DFT (PBEsol) gives Yb3InC (Pm-3m) a mean density of states in a window of roughly ±0.4 eV centred on E_F of 5.134 states/eV per atom.

r2SCAN meta-GGA gives Sn replacing Ge (next to 3 Hf and 6 Ru) in HfRuGe (Cc) (1 of 12 replaced) a mean density of states in a window of roughly ±0.4 eV centred on E_F of 0.349 states/eV per atom.

AM05 gives a neutral O interstitial in Lu5Tl3 (P63/mcm) (32-atom cell) a mean density of states in a window of roughly ±0.4 eV centred on E_F of 0.883 states/eV per atom.

r2SCAN meta-GGA gives a neutral Al monovacancy in Y8GaAl2 (P-1) (supercell of 33 atoms) a mean density of states in a window of roughly ±0.4 eV centred on E_F of 1.040 states/eV per atom.

r2SCAN meta-GGA predicts that Sn replacing Ti in Ti3Zn3N (Fd-3m) (1 of 12 replaced) has a mean density of states in a window of roughly ±0.4 eV centred on E_F of 0.612 states/eV per atom.

r2SCAN meta-GGA predicts that a neutral Mg-on-Y antisite defect in Mg2YSnN (P4/mmm) (supercell of 30 atoms) has a mean density of states in a window of roughly ±0.4 eV centred on E_F of 0.121 states/eV per atom.

HSE06 hybrid DFT predicts that Sn replacing Al (site 4 of 5) in Ca2AgAl7 (C222) (1 of 21 replaced) has a mean density of states in a window of roughly ±0.4 eV centred on E_F of 0.224 states/eV per atom.

r²SCAN+D3(BJ)-ATM predicts that NbTe2 (Cm) has a mean density of states in a window of roughly ±0.4 eV centred on E_F of 0.751 states/eV per atom.

HSE06 hybrid DFT predicts that PtGaAl4 (Fddd) (remark: doubtful) has a mean density of states in a window of roughly ±0.4 eV centred on E_F of 0.215 states/eV per atom.

HSE06 hybrid DFT gives neutral C in an interstitial position in Au9Ag2Sn (P4/mmm) (supercell of 24 atoms) a mean density of states in a window of roughly ±0.4 eV centred on E_F of 0.259 states/eV per atom.

DFT-LDA gives CrFe8Ge3 (C2) (far pair) a mean density of states in a window of roughly ±0.4 eV centred on E_F of 1.245 states/eV per atom, a spin polarisation near the Fermi level of -15.29 %, a net spin magnetisation per cell of 28.14 μ_B and a largest atomic spin magnetic moment of 1.863 μ_B.

optB88-vdW gives a neutral Sn-on-Ga antisite defect in Ca3PtGa3Sn2 (P31m) (supercell of 27 atoms) a mean density of states in a window of roughly ±0.4 eV centred on E_F of 0.308 states/eV per atom.

r2SCAN meta-GGA gives a neutral Mn-on-Ga antisite defect in Ti2MnRh2CuGa2 (P-4m2) (supercell of 32 atoms) a mean density of states in a window of roughly ±0.4 eV centred on E_F of 0.400 states/eV per atom, a spin polarisation near the Fermi level of 6.97 %, a net spin magnetisation per cell of 4.336 μ_B and a largest atomic spin magnetic moment of 3.923 μ_B.

DFT-LDA predicts that Hf2TlC MAX phase has a mean density of states in a window of roughly ±0.4 eV centred on E_F of 0.286 states/eV per atom.

r²SCAN+SOC predicts that Zn substituting for Au in BaAuCu (P-6m2) (1 in 8) (remark: doubtful) has a mean density of states in a window of roughly ±0.4 eV centred on E_F of 0.437 states/eV per atom.

DFT (PBEsol) predicts that Ge replacing Sb in Cu3SbS4 (P-43m) (1 of 4 replaced) has a mean density of states in a window of roughly ±0.4 eV centred on E_F of 0.388 states/eV per atom.